crystal  case  functional  remark  Arrhenius activation energy of the reaction from the adsorbed state (250 °C) [eV]  log10 of the rate constant of the reaction from the adsorbed state in s⁻¹ (250 °C)  log10 of the reverse rate constant in s⁻¹ (250 °C)  log10 of the reaction probability per collision (250 °C)
methylated a-SiO₂ slab modeling SiOCH, bearing 2.8 Si-CH₃ groups and 1.4 OH groups per nm²  reaction OH* + CF3C2H4SH → C3H4F3S* + H2O, 1.45 nm² slab cell, gas phase at 10 Pa  transition-state theory on HSE06-D3(BJ)//r2SCAN+rVV10  r2SCAN+rVV10 missed its lab check on sticking probabilities; one patch of a glass that a learned potential made; the slab may have a lower form  1.63  -3.9  2.6  -15.2